Relaxed structures from a DFT study of HBr adsorbed on bare IrO2(110)

They can include metastable forms and reference structures, such as a clean host or a free molecule. Learned potentials proposed many of the starting structures, and made any amorphous part.

A slab (BrHIr36O72), relaxed in r2SCAN+rVV10 with the first 36 atoms held:
110
Lattice="11.395 0 0 -4.3741 10.5221 0 0 0 26" pbc="T T F"
O 0 0 5
O 8.767 1.754 5
O 6.139 3.507 5
O 3.51 5.261 5
O 0.882 7.015 5
O -1.746 8.768 5
O 2.398 0.747 6.21
Ir 4.383 0.877 6.21
Ir 10.081 0.877 6.21
O 6.369 1.006 6.21
O -0.23 2.501 6.21
Ir 1.755 2.631 6.21
Ir 7.453 2.631 6.21
O 3.741 2.76 6.21
O 8.537 4.255 6.21
Ir -0.873 4.384 6.21
Ir 4.824 4.384 6.21
O 1.113 4.513 6.21
O 5.908 6.008 6.21
Ir 2.196 6.138 6.21
Ir 7.894 6.138 6.21
O -1.516 6.267 6.21
O 3.28 7.762 6.21
Ir -0.432 7.891 6.21
Ir 5.266 7.891 6.21
O 7.251 8.021 6.21
O 0.652 9.516 6.21
Ir -3.06 9.645 6.21
Ir 2.638 9.645 6.21
O 4.623 9.774 6.21
O 0 0 7.419
O 8.767 1.754 7.419
O 6.139 3.507 7.419
O 3.51 5.261 7.419
O 0.882 7.015 7.419
O -1.746 8.768 7.419
O 4.251 0.672 8.124
O 1.65 2.481 8.128
O -1.013 4.174 8.121
O 7.796 5.984 8.128
O 5.128 7.69 8.124
O 2.502 9.442 8.126
O 6.74 1.562 9.28
Ir 3.03 1.689 9.338
O 4.113 3.315 9.285
Ir 0.388 3.449 9.343
O 1.475 5.071 9.292
Ir 9.175 5.19 9.343
O -1.14 6.816 9.292
Ir 6.535 6.953 9.338
O 7.621 8.578 9.285
Ir 3.909 8.706 9.344
O 4.994 10.33 9.279
Ir 1.283 10.459 9.344
O 1.944 0.065 9.434
Ir 8.724 1.689 9.363
O -0.684 1.816 9.42
Ir 6.095 3.443 9.365
O 8.078 3.572 9.42
Ir 3.464 5.198 9.366
O 5.452 5.327 9.433
Ir 0.841 6.952 9.379
O 2.824 7.082 9.448
Ir -1.787 8.702 9.366
O 0.199 8.834 9.448
Ir 6.978 10.458 9.365
O 4.432 0.954 10.558
O 1.801 2.697 10.554
O -0.906 4.335 10.564
O 7.938 6.205 10.553
O 5.318 7.966 10.558
O 2.692 9.727 10.565
O 8.672 1.612 11.315
O 6.05 3.364 11.317
O 3.428 5.114 11.316
O 0.791 6.878 11.347
O -1.85 8.636 11.316
O 6.923 10.385 11.317
O 2.292 0.6 12.53
Ir 4.278 0.721 12.462
Ir 9.977 0.729 12.548
O -0.329 2.348 12.501
Ir 1.645 2.477 12.452
Ir 7.356 2.478 12.548
O 8.433 4.106 12.5
O 5.812 5.854 12.53
Ir 2.132 5.959 12.544
Ir 7.794 5.978 12.452
Ir 5.162 7.735 12.462
Ir -0.572 7.763 12.544
Ir 2.532 9.488 12.472
O 6.266 0.856 12.584
O 3.632 2.606 12.59
Ir -0.969 4.241 12.557
Ir 4.73 4.219 12.55
O 1.025 4.361 12.554
O -1.623 6.128 12.553
O 3.185 7.61 12.556
O 7.15 7.862 12.59
O 0.548 9.369 12.556
Ir -3.177 9.495 12.55
O 4.523 9.622 12.584
O 8.66 1.593 13.707
O 6.047 3.361 13.711
O 3.437 5.117 13.713
O -1.851 8.645 13.713
O 6.921 10.381 13.711
O 0.81 6.906 13.821
H 0.397 6.288 14.455
Br -0.959 4.258 14.988

A slab (BrHIr36O72), relaxed in r2SCAN+rVV10 with the first 36 atoms held:
110
Lattice="11.395 0 0 -4.3741 10.5221 0 0 0 26" pbc="T T F"
O 0 0 5
O 8.767 1.754 5
O 6.139 3.507 5
O 3.51 5.261 5
O 0.882 7.015 5
O -1.746 8.768 5
O 2.398 0.747 6.21
Ir 4.383 0.877 6.21
Ir 10.081 0.877 6.21
O 6.369 1.006 6.21
O -0.23 2.501 6.21
Ir 1.755 2.631 6.21
Ir 7.453 2.631 6.21
O 3.741 2.76 6.21
O 8.537 4.255 6.21
Ir -0.873 4.384 6.21
Ir 4.824 4.384 6.21
O 1.113 4.513 6.21
O 5.908 6.008 6.21
Ir 2.196 6.138 6.21
Ir 7.894 6.138 6.21
O -1.516 6.267 6.21
O 3.28 7.762 6.21
Ir -0.432 7.891 6.21
Ir 5.266 7.891 6.21
O 7.251 8.021 6.21
O 0.652 9.516 6.21
Ir -3.06 9.645 6.21
Ir 2.638 9.645 6.21
O 4.623 9.774 6.21
O 0 0 7.419
O 8.767 1.754 7.419
O 6.139 3.507 7.419
O 3.51 5.261 7.419
O 0.882 7.015 7.419
O -1.746 8.768 7.419
O 4.25 0.675 8.126
O 1.625 2.427 8.124
O -0.976 4.236 8.128
O 7.755 5.928 8.121
O 5.169 7.738 8.128
O 2.501 9.446 8.124
O 6.742 1.563 9.281
Ir 3.03 1.692 9.344
O 4.113 3.317 9.28
Ir 0.403 3.443 9.338
O 1.486 5.07 9.286
Ir 9.157 5.204 9.343
O -1.152 6.826 9.293
Ir 6.548 6.945 9.344
O 7.629 8.57 9.292
Ir 3.909 8.708 9.339
O 4.995 10.332 9.286
Ir 1.282 10.461 9.344
O 1.946 0.066 9.448
Ir 8.726 1.69 9.365
O -0.683 1.82 9.433
Ir 6.097 3.444 9.363
O 8.084 3.571 9.42
Ir 3.469 5.198 9.366
O 5.452 5.327 9.42
Ir 0.838 6.952 9.366
O 2.826 7.082 9.433
Ir -1.786 8.707 9.38
O 0.198 8.837 9.448
Ir 6.982 10.456 9.366
O 4.44 0.96 10.566
O 1.805 2.709 10.559
O -0.826 4.452 10.553
O 7.863 6.09 10.564
O 5.311 7.96 10.554
O 2.691 9.721 10.559
O 8.673 1.619 11.317
O 6.048 3.369 11.316
O 3.426 5.12 11.317
O 0.805 6.87 11.316
O -1.833 8.634 11.347
O 6.921 10.393 11.316
Ir 4.284 0.723 12.473
O -0.331 2.356 12.531
Ir 1.656 2.478 12.463
Ir 7.354 2.486 12.549
O 8.444 4.105 12.501
Ir -0.977 4.234 12.452
Ir 4.733 4.234 12.549
O 5.81 5.862 12.502
O 3.189 7.611 12.531
Ir -0.492 7.716 12.545
Ir 5.171 7.735 12.453
Ir -3.195 9.52 12.545
Ir 2.539 9.491 12.463
O 2.299 0.604 12.557
Ir 9.969 0.73 12.551
O 6.275 0.857 12.584
O 3.643 2.612 12.585
O 1.01 4.362 12.59
Ir 2.107 5.976 12.551
Ir 7.804 5.998 12.557
O -1.598 6.118 12.553
O 7.149 7.885 12.554
O 0.561 9.366 12.557
O 4.527 9.619 12.59
O 8.673 1.617 13.711
O 6.037 3.35 13.707
O 3.424 5.119 13.711
O 0.813 6.872 13.713
O 6.92 10.401 13.713
O -1.813 8.664 13.821
H -2.226 8.047 14.455
Br 7.818 6.014 14.989

A slab (BrHIr36O72), relaxed in r2SCAN+rVV10 with the first 36 atoms held:
110
Lattice="11.395 0 0 -4.3741 10.5221 0 0 0 26" pbc="T T F"
O 0 0 5
O 8.767 1.754 5
O 6.139 3.507 5
O 3.51 5.261 5
O 0.882 7.015 5
O -1.746 8.768 5
O 2.398 0.747 6.21
Ir 4.383 0.877 6.21
Ir 10.081 0.877 6.21
O 6.369 1.006 6.21
O -0.23 2.501 6.21
Ir 1.755 2.631 6.21
Ir 7.453 2.631 6.21
O 3.741 2.76 6.21
O 8.537 4.255 6.21
Ir -0.873 4.384 6.21
Ir 4.824 4.384 6.21
O 1.113 4.513 6.21
O 5.908 6.008 6.21
Ir 2.196 6.138 6.21
Ir 7.894 6.138 6.21
O -1.516 6.267 6.21
O 3.28 7.762 6.21
Ir -0.432 7.891 6.21
Ir 5.266 7.891 6.21
O 7.251 8.021 6.21
O 0.652 9.516 6.21
Ir -3.06 9.645 6.21
Ir 2.638 9.645 6.21
O 4.623 9.774 6.21
O 0 0 7.419
O 8.767 1.754 7.419
O 6.139 3.507 7.419
O 3.51 5.261 7.419
O 0.882 7.015 7.419
O -1.746 8.768 7.419
O 4.258 0.68 8.124
O 1.65 2.478 8.129
O -1.015 4.17 8.122
O 7.795 5.982 8.129
O 5.133 7.698 8.124
O 2.506 9.446 8.127
O 6.747 1.568 9.289
Ir 3.035 1.697 9.339
O 4.118 3.323 9.285
Ir 0.394 3.457 9.344
O 1.481 5.077 9.286
Ir 9.181 5.198 9.344
O -1.135 6.823 9.286
Ir 6.542 6.96 9.339
O 7.627 8.585 9.285
Ir 3.914 8.713 9.344
O 4.998 10.338 9.289
Ir 1.289 10.466 9.344
O 1.949 0.072 9.434
Ir 8.729 1.696 9.375
O -0.68 1.824 9.426
Ir 6.103 3.45 9.364
O 8.085 3.579 9.426
Ir 3.471 5.203 9.368
O 5.458 5.334 9.434
Ir 0.846 6.958 9.367
O 2.831 7.087 9.439
Ir -1.783 8.709 9.368
O 0.202 8.841 9.438
Ir 6.983 10.466 9.364
O 4.441 0.965 10.558
O 1.814 2.716 10.554
O -0.893 4.354 10.565
O 7.952 6.225 10.554
O 5.326 7.977 10.559
O 2.696 9.732 10.567
O 8.682 1.625 11.345
O 6.044 3.388 11.315
O 3.425 5.14 11.318
O 0.8 6.89 11.318
O -1.823 8.642 11.318
O 6.949 10.388 11.315
O 2.314 0.627 12.521
Ir 4.297 0.749 12.463
Ir 10.035 0.726 12.544
O -0.304 2.363 12.491
Ir 1.666 2.507 12.454
Ir 7.333 2.529 12.544
O 8.439 4.132 12.492
O 5.831 5.884 12.521
Ir 2.11 6.012 12.55
Ir 7.816 6.007 12.455
O 3.199 7.639 12.52
Ir -0.513 7.762 12.549
Ir 5.183 7.761 12.463
O 0.571 9.392 12.52
Ir 2.555 9.52 12.475
O 6.279 0.884 12.619
O 3.649 2.637 12.601
Ir -0.958 4.255 12.558
Ir 4.73 4.264 12.551
O 1.031 4.39 12.565
O -1.597 6.144 12.566
O 7.175 7.888 12.601
Ir -3.133 9.511 12.551
O 4.547 9.643 12.62
O 6.049 3.405 13.712
O 3.442 5.165 13.711
O 0.823 6.924 13.71
O -1.806 8.668 13.711
O 6.963 10.4 13.712
O 8.657 1.587 13.817
H 9.072 2.21 14.447
Br -1.032 4.143 14.99

A slab (BrHIr36O72), relaxed in r2SCAN+rVV10 with the first 36 atoms held:
110
Lattice="11.395 0 0 -4.3741 10.5221 0 0 0 26" pbc="T T F"
O 0 0 5
O 8.767 1.754 5
O 6.139 3.507 5
O 3.51 5.261 5
O 0.882 7.015 5
O -1.746 8.768 5
O 2.398 0.747 6.21
Ir 4.383 0.877 6.21
Ir 10.081 0.877 6.21
O 6.369 1.006 6.21
O -0.23 2.501 6.21
Ir 1.755 2.631 6.21
Ir 7.453 2.631 6.21
O 3.741 2.76 6.21
O 8.537 4.255 6.21
Ir -0.873 4.384 6.21
Ir 4.824 4.384 6.21
O 1.113 4.513 6.21
O 5.908 6.008 6.21
Ir 2.196 6.138 6.21
Ir 7.894 6.138 6.21
O -1.516 6.267 6.21
O 3.28 7.762 6.21
Ir -0.432 7.891 6.21
Ir 5.266 7.891 6.21
O 7.251 8.021 6.21
O 0.652 9.516 6.21
Ir -3.06 9.645 6.21
Ir 2.638 9.645 6.21
O 4.623 9.774 6.21
O 0 0 7.419
O 8.767 1.754 7.419
O 6.139 3.507 7.419
O 3.51 5.261 7.419
O 0.882 7.015 7.419
O -1.746 8.768 7.419
O 4.248 0.674 8.122
O 1.662 2.482 8.129
O -1.006 4.19 8.124
O 7.762 5.941 8.126
O 5.138 7.694 8.124
O 2.537 9.502 8.129
O 6.736 1.57 9.295
Ir 3.04 1.689 9.344
O 4.121 3.315 9.295
Ir 0.401 3.452 9.339
O 1.487 5.077 9.288
Ir 9.17 5.205 9.344
O -1.14 6.83 9.283
Ir 6.543 6.958 9.344
O 7.626 8.583 9.283
Ir 3.916 8.71 9.339
O 4.999 10.336 9.288
Ir 1.275 10.471 9.344
O 1.944 0.071 9.418
Ir 8.725 1.697 9.366
O -0.682 1.826 9.431
Ir 6.101 3.451 9.38
O 8.085 3.581 9.446
Ir 3.474 5.201 9.366
O 5.459 5.333 9.446
Ir 0.844 6.957 9.366
O 2.83 7.086 9.431
Ir -1.785 8.71 9.364
O 0.202 8.837 9.418
Ir 6.982 10.464 9.366
O 4.355 0.835 10.564
O 1.803 2.704 10.554
O -0.816 4.465 10.559
O 7.953 6.226 10.566
O 5.319 7.975 10.559
O 2.687 9.718 10.553
O 8.694 1.62 11.316
O 6.056 3.384 11.347
O 3.415 5.142 11.316
O 0.793 6.891 11.318
O -1.832 8.64 11.316
O 6.941 10.392 11.318
O 2.304 0.613 12.503
O -0.317 2.361 12.532
Ir 1.666 2.485 12.453
Ir 7.398 2.467 12.545
Ir -0.967 4.242 12.463
Ir 4.694 4.271 12.545
Ir 7.799 5.995 12.473
O 3.184 7.629 12.532
Ir -0.526 7.758 12.549
Ir 5.17 7.75 12.463
O 0.563 9.377 12.503
Ir -3.147 9.507 12.549
Ir 2.538 9.507 12.453
Ir 4.298 0.748 12.558
Ir 9.996 0.726 12.551
O 6.291 0.868 12.553
O 3.643 2.635 12.552
O 8.451 4.117 12.558
O 1.022 4.369 12.59
O 5.814 5.876 12.558
Ir 2.089 6.002 12.551
O -1.606 6.129 12.584
O 7.158 7.885 12.584
O 4.524 9.635 12.59
O 8.703 1.624 13.714
O 3.415 5.152 13.714
O 0.793 6.889 13.712
O -1.843 8.623 13.708
O 6.939 10.391 13.712
O 6.077 3.415 13.822
H 5.665 2.796 14.455
Br 4.309 0.766 14.989

A slab (BrHIr36O72), relaxed in r2SCAN+rVV10 with the first 36 atoms held:
110
Lattice="11.395 0 0 -4.3741 10.5221 0 0 0 26" pbc="T T F"
O 0 0 5
O 8.767 1.754 5
O 6.139 3.507 5
O 3.51 5.261 5
O 0.882 7.015 5
O -1.746 8.768 5
O 2.398 0.747 6.21
Ir 4.383 0.877 6.21
Ir 10.081 0.877 6.21
O 6.369 1.006 6.21
O -0.23 2.501 6.21
Ir 1.755 2.631 6.21
Ir 7.453 2.631 6.21
O 3.741 2.76 6.21
O 8.537 4.255 6.21
Ir -0.873 4.384 6.21
Ir 4.824 4.384 6.21
O 1.113 4.513 6.21
O 5.908 6.008 6.21
Ir 2.196 6.138 6.21
Ir 7.894 6.138 6.21
O -1.516 6.267 6.21
O 3.28 7.762 6.21
Ir -0.432 7.891 6.21
Ir 5.266 7.891 6.21
O 7.251 8.021 6.21
O 0.652 9.516 6.21
Ir -3.06 9.645 6.21
Ir 2.638 9.645 6.21
O 4.623 9.774 6.21
O 0 0 7.419
O 8.767 1.754 7.419
O 6.139 3.507 7.419
O 3.51 5.261 7.419
O 0.882 7.015 7.419
O -1.746 8.768 7.419
O 4.247 0.673 8.126
O 1.625 2.428 8.124
O -0.984 4.224 8.129
O 7.747 5.918 8.121
O 5.16 7.727 8.129
O 2.5 9.447 8.124
O 6.738 1.563 9.287
Ir 3.029 1.691 9.344
O 4.113 3.315 9.287
Ir 0.401 3.444 9.339
O 1.484 5.07 9.283
Ir 9.155 5.204 9.343
O -1.153 6.824 9.284
Ir 6.547 6.945 9.343
O 7.625 8.57 9.284
Ir 3.908 8.707 9.339
O 4.994 10.332 9.283
Ir 1.28 10.461 9.344
O 1.942 0.066 9.44
Ir 8.723 1.691 9.363
O -0.684 1.819 9.435
Ir 6.096 3.443 9.375
O 8.082 3.571 9.427
Ir 3.469 5.197 9.363
O 5.451 5.326 9.427
Ir 0.837 6.95 9.367
O 2.824 7.081 9.435
Ir -1.789 8.705 9.367
O 0.197 8.834 9.44
Ir 6.978 10.456 9.367
O 4.436 0.956 10.567
O 1.806 2.71 10.559
O -0.821 4.462 10.554
O 7.867 6.099 10.564
O 5.317 7.97 10.554
O 2.691 9.724 10.559
O 8.684 1.607 11.314
O 6.043 3.366 11.344
O 3.406 5.129 11.314
O 0.787 6.881 11.318
O -1.839 8.631 11.317
O 6.934 10.383 11.318
O 2.305 0.61 12.52
Ir 4.29 0.737 12.474
O -0.325 2.366 12.52
Ir 1.657 2.488 12.462
Ir 7.395 2.465 12.543
O 8.451 4.102 12.491
Ir -0.974 4.246 12.454
Ir 4.693 4.268 12.543
O 5.799 5.872 12.491
O 3.191 7.623 12.52
Ir 5.176 7.746 12.454
Ir -0.53 7.751 12.549
O 0.559 9.378 12.52
Ir -3.153 9.502 12.549
Ir 2.543 9.5 12.462
Ir 9.996 0.728 12.55
O 6.281 0.861 12.618
O 3.639 2.624 12.618
O 1.009 4.376 12.6
Ir 2.091 6.004 12.55
Ir 7.798 5.995 12.557
O -1.608 6.129 12.565
O 7.158 7.883 12.565
O 4.535 9.627 12.6
O 8.696 1.616 13.712
O 3.409 5.144 13.712
O 0.802 6.904 13.711
O -1.817 8.664 13.709
O 6.949 10.406 13.711
O 6.016 3.325 13.816
H 6.432 3.948 14.447
Br 7.723 5.883 14.989

A slab (BrHIr36O72), relaxed in r2SCAN+rVV10 with the first 36 atoms held:
110
Lattice="11.395 0 0 -4.3741 10.5221 0 0 0 26" pbc="T T F"
O 0 0 5
O 8.767 1.754 5
O 6.139 3.507 5
O 3.51 5.261 5
O 0.882 7.015 5
O -1.746 8.768 5
O 2.398 0.747 6.21
Ir 4.383 0.877 6.21
Ir 10.081 0.877 6.21
O 6.369 1.006 6.21
O -0.23 2.501 6.21
Ir 1.755 2.631 6.21
Ir 7.453 2.631 6.21
O 3.741 2.76 6.21
O 8.537 4.255 6.21
Ir -0.873 4.384 6.21
Ir 4.824 4.384 6.21
O 1.113 4.513 6.21
O 5.908 6.008 6.21
Ir 2.196 6.138 6.21
Ir 7.894 6.138 6.21
O -1.516 6.267 6.21
O 3.28 7.762 6.21
Ir -0.432 7.891 6.21
Ir 5.266 7.891 6.21
O 7.251 8.021 6.21
O 0.652 9.516 6.21
Ir -3.06 9.645 6.21
Ir 2.638 9.645 6.21
O 4.623 9.774 6.21
O 0 0 7.419
O 8.767 1.754 7.419
O 6.139 3.507 7.419
O 3.51 5.261 7.419
O 0.882 7.015 7.419
O -1.746 8.768 7.419
O 4.275 0.705 8.128
O 1.616 2.425 8.123
O -1.012 4.173 8.126
O 7.761 5.928 8.123
O 5.149 7.721 8.128
O 2.488 9.419 8.121
O 6.74 1.547 9.28
Ir 3.022 1.684 9.339
O 4.108 3.308 9.279
Ir 0.395 3.437 9.344
O 1.479 5.062 9.283
Ir 9.164 5.189 9.344
O -1.147 6.814 9.284
Ir 6.536 6.942 9.339
O 7.62 8.569 9.278
Ir 3.896 8.702 9.343
O 4.983 10.322 9.28
Ir 1.287 10.444 9.343
O 1.939 0.058 9.438
Ir 8.721 1.682 9.366
O -0.689 1.81 9.443
Ir 6.093 3.433 9.367
O 8.078 3.564 9.443
Ir 3.463 5.189 9.363
O 5.451 5.318 9.438
Ir 0.836 6.942 9.374
O 2.822 7.07 9.43
Ir -1.791 8.695 9.363
O 0.192 8.825 9.43
Ir 6.973 10.448 9.367
O 4.432 0.947 10.555
O 1.805 2.699 10.558
O -0.824 4.454 10.567
O 7.942 6.209 10.558
O 5.315 7.96 10.554
O 2.607 9.596 10.564
O 8.667 1.596 11.316
O 6.044 3.349 11.317
O 3.421 5.094 11.313
O 0.78 6.854 11.343
O -1.858 8.617 11.313
O 6.918 10.369 11.316
O 2.301 0.587 12.518
Ir 4.287 0.709 12.454
Ir 9.975 0.715 12.548
O -0.33 2.342 12.516
Ir 1.654 2.464 12.461
Ir 7.352 2.465 12.548
O 8.437 4.096 12.516
Ir -0.974 4.223 12.473
Ir 4.732 4.214 12.549
O 5.806 5.852 12.517
Ir 2.131 5.952 12.542
Ir 7.789 5.974 12.46
O 3.187 7.588 12.486
Ir 5.158 7.732 12.452
Ir -0.571 7.754 12.542
O 0.535 9.357 12.491
Ir -3.174 9.49 12.549
O 6.269 0.847 12.568
O 3.645 2.591 12.601
O 1.018 4.347 12.618
O -1.625 6.11 12.618
O 7.14 7.862 12.6
Ir 2.535 9.481 12.557
O 4.523 9.616 12.564
O 8.689 1.627 13.708
O 6.059 3.371 13.71
O 3.432 5.103 13.71
O -1.855 8.63 13.711
O 6.932 10.39 13.71
O 0.752 6.81 13.814
H 1.166 7.431 14.447
Br 2.462 9.363 14.99

A slab (BrHIr36O72), relaxed in rev-vdW-DF2 with the first 36 atoms held:
110
Lattice="11.4679 0 0 -4.4021 10.5894 0 0 0 26.1664" pbc="T T F"
O 0 0 5.032
O 8.823 1.765 5.032
O 6.178 3.529 5.032
O 3.533 5.295 5.032
O 0.888 7.06 5.032
O -1.757 8.824 5.032
O 2.413 0.752 6.25
Ir 4.411 0.883 6.25
Ir 10.146 0.883 6.25
O 6.41 1.012 6.25
O -0.232 2.517 6.25
Ir 1.766 2.648 6.25
Ir 7.501 2.648 6.25
O 3.765 2.778 6.25
O 8.592 4.282 6.25
Ir -0.879 4.412 6.25
Ir 4.855 4.412 6.25
O 1.12 4.542 6.25
O 5.946 6.046 6.25
Ir 2.21 6.177 6.25
Ir 7.944 6.177 6.25
O -1.526 6.307 6.25
O 3.301 7.812 6.25
Ir -0.435 7.941 6.25
Ir 5.3 7.941 6.25
O 7.297 8.072 6.25
O 0.656 9.577 6.25
Ir -3.08 9.707 6.25
Ir 2.655 9.707 6.25
O 4.653 9.837 6.25
O 0 0 7.467
O 8.823 1.765 7.467
O 6.178 3.529 7.467
O 3.533 5.295 7.467
O 0.888 7.06 7.467
O -1.757 8.824 7.467
O 4.247 0.637 8.192
O 1.607 2.402 8.19
O -1.035 4.189 8.196
O 7.77 5.917 8.19
O 5.153 7.712 8.196
O 2.49 9.466 8.19
O 6.766 1.55 9.33
O 4.124 3.312 9.33
O 1.478 5.079 9.326
O -1.175 6.843 9.328
O 7.658 8.602 9.328
O 5.01 10.373 9.325
Ir 3.032 1.677 9.411
Ir 8.763 1.677 9.426
Ir 0.387 3.441 9.407
Ir 6.119 3.441 9.437
Ir 3.475 5.206 9.426
Ir 9.201 5.212 9.412
Ir 0.827 6.97 9.43
Ir 6.571 6.967 9.412
Ir -1.816 8.737 9.429
Ir 3.916 8.738 9.407
Ir 1.272 10.503 9.411
Ir 7.007 10.499 9.43
O 1.939 0.041 9.526
O -0.705 1.805 9.523
O 8.116 3.569 9.514
O 5.47 5.335 9.514
O 2.826 7.101 9.523
O 0.182 8.865 9.527
O 4.454 0.947 10.638
O 1.811 2.713 10.631
O -0.831 4.477 10.626
O 7.908 6.123 10.644
O 5.341 8.011 10.625
O 2.698 9.773 10.631
O 8.711 1.574 11.392
O 6.053 3.343 11.419
O 3.399 5.119 11.392
O 0.765 6.885 11.395
O -1.877 8.645 11.394
O 6.951 10.409 11.395
Ir -1.009 4.223 12.546
Ir 5.174 7.748 12.546
O 2.294 0.571 12.634
Ir 4.286 0.695 12.569
Ir 10.029 0.685 12.637
O -0.353 2.337 12.632
Ir 7.41 2.433 12.627
Ir 1.638 2.456 12.559
O 8.479 4.081 12.585
Ir 4.692 4.246 12.627
O 5.804 5.866 12.585
Ir 2.072 5.994 12.637
Ir 7.816 5.985 12.648
O 3.182 7.631 12.632
Ir -0.564 7.754 12.635
O 0.535 9.397 12.634
Ir -3.204 9.515 12.635
Ir 2.527 9.514 12.559
O 6.288 0.817 12.72
O 3.63 2.59 12.72
O 0.982 4.351 12.706
O -1.651 6.115 12.664
O 7.168 7.883 12.664
O 4.529 9.637 12.706
O 8.72 1.577 13.804
O 3.399 5.128 13.804
O 0.774 6.897 13.804
O -1.863 8.665 13.803
O 6.96 10.422 13.804
O 6.025 3.3 13.906
H 6.449 3.936 14.537
Br 7.731 5.857 15.091

A slab (BrHIr36O72), relaxed in vdW-DF2 with the first 36 atoms held:
110
Lattice="11.7722 0 0 -4.5189 10.8703 0 0 0 26.8606" pbc="T T F"
O 0 0 5.165
O 9.057 1.812 5.165
O 6.342 3.623 5.165
O 3.626 5.435 5.165
O 0.911 7.247 5.165
O -1.804 9.058 5.165
O 2.477 0.772 6.416
Ir 4.528 0.906 6.416
Ir 10.415 0.906 6.416
O 6.58 1.039 6.416
O -0.238 2.584 6.416
Ir 1.813 2.718 6.416
Ir 7.7 2.718 6.416
O 3.865 2.851 6.416
O 8.82 4.396 6.416
Ir -0.902 4.529 6.416
Ir 4.984 4.529 6.416
O 1.15 4.662 6.416
O 6.104 6.207 6.416
Ir 2.269 6.341 6.416
Ir 8.155 6.341 6.416
O -1.566 6.474 6.416
O 3.389 8.019 6.416
Ir -0.446 8.152 6.416
Ir 5.44 8.152 6.416
O 7.491 8.287 6.416
O 0.674 9.831 6.416
Ir -3.161 9.964 6.416
Ir 2.725 9.964 6.416
O 4.776 10.098 6.416
O 0 0 7.665
O 9.057 1.812 7.665
O 6.342 3.623 7.665
O 3.626 5.435 7.665
O 0.911 7.247 7.665
O -1.804 9.058 7.665
O 4.394 0.704 8.417
O 1.682 2.517 8.415
O -1.03 4.351 8.421
O 8.01 6.124 8.417
O 5.324 7.966 8.421
O 2.589 9.766 8.414
O 6.963 1.618 9.608
O 4.251 3.428 9.608
O 1.535 5.241 9.602
O -1.189 7.053 9.605
O 7.88 8.857 9.605
O 5.161 10.676 9.602
Ir 3.132 1.751 9.67
Ir 9.014 1.752 9.681
Ir 0.416 3.562 9.666
Ir 6.3 3.562 9.697
Ir 3.587 5.373 9.681
Ir 9.462 5.382 9.674
Ir 0.869 7.186 9.686
Ir 6.768 7.18 9.674
Ir -1.844 8.998 9.685
Ir 4.041 8.999 9.666
Ir 1.326 10.812 9.67
Ir 7.212 10.808 9.686
O 2.01 0.074 9.762
O -0.704 1.885 9.759
O 8.351 3.695 9.754
O 5.636 5.507 9.754
O 2.921 7.321 9.759
O 0.207 9.132 9.762
O 4.578 0.98 10.933
O 1.862 2.792 10.927
O -0.85 4.603 10.922
O 8.132 6.308 10.94
O 5.487 8.229 10.922
O 2.774 10.038 10.926
O 8.983 1.676 11.704
O 6.252 3.49 11.737
O 3.529 5.316 11.704
O 0.825 7.128 11.706
O -1.885 8.937 11.705
O 7.176 10.746 11.706
Ir 4.443 0.779 12.922
Ir 1.723 2.587 12.912
Ir -0.994 4.4 12.899
Ir 5.354 8.019 12.899
Ir 2.637 9.832 12.912
O 2.397 0.651 13.001
Ir 10.34 0.766 12.992
O -0.32 2.463 13
Ir 7.654 2.558 12.981
O 8.747 4.251 12.958
Ir 4.853 4.426 12.981
O 5.997 6.086 12.959
Ir 2.168 6.219 12.992
Ir 8.066 6.209 13.01
O -1.651 6.343 13.013
O 3.308 7.898 13
Ir -0.537 8.025 12.988
O 7.401 8.158 13.013
O 0.591 9.711 13.001
Ir -3.245 9.832 12.988
O 6.5 0.901 13.074
O 3.767 2.725 13.074
O 1.05 4.532 13.059
O 4.692 9.957 13.059
O 8.994 1.679 14.181
O 3.527 5.327 14.181
O 0.833 7.141 14.181
O -1.873 8.956 14.178
O 7.185 10.759 14.181
O 6.218 3.44 14.297
H 6.626 4.05 14.949
Br 8.007 6.12 15.521
